{"compound": "Mn₄Co₈SnPb₃", "space_group": "Pm3̄m", "system": "uniaxial [001] strain of -1.6%", "method": "PBEsol+DMFT", "largest lasting moment of a d shell in the paramagnet [μB]": 3.616, "largest instantaneous moment of a d shell [μB]": 3.751}
{"compound": "MnFe₂Pd₂Ni₇", "space_group": "Pmm2", "system": "+1.5% equibiaxial strain in (001)", "method": "MACE-MPA-0 (machine-learned potential)", "energy relative to the unstrained cell [meV/atom]": 3.764, "mean in-plane stress, positive in tension [GPa]": 3.142}
{"compound": "KH₂OCl", "space_group": "Pmma", "method": "DFT-HSE06", "computed smallest direct gap [eV]": 6.407}
{"compound": "Sr2Cu3GaSn4", "space_group": "P-4m2", "method": "r2SCAN-L", "remark": "doubtful", "density of states within about 0.2 eV of the Fermi level [states/eV per atom]": 0.380}